MnAl$_3$Ge [No. 2] | DFT-r2SCAN | density: 4.55 g/cm³ | energy above competing phases: 135 meV/atom | cohesive energy: 3.62 eV/atom | states at Fermi level: 0.38 per eV per atom